Calculated properties

Sn2TeSe3 (Pmn21) / r2SCAN+rVV10 / elastic stiffness C44 10.6 GPa / elastic stiffness C55 10.0 GPa / elastic stiffness C66 35.3 GPa
Co-1212 (Sr2YCu2CoO7) / r2SCAN+U / electron effective mass along c 0.74 m_0 / effective electron mass in the b direction 0.74 m_0
rhombohedral RbYBe2Cl8 (R-3, No. 148) / r2SCAN+rVV10 / V/N 24.2 A^3/atom
monoclinic Ba2AgIn2 (C2/m, No. 12) / r2SCAN meta-GGA / PDOS(E_F) of barium 5d orbitals per eV per atom of Ba 0.61 / PDOS(E_F) of silver 4d orbitals per eV per atom of Ag 0.031 / PDOS(E_F) of indium 5s orbitals per eV per atom of In 0.033 / PDOS(E_F) of indium 5p orbitals per eV per atom of In 0.61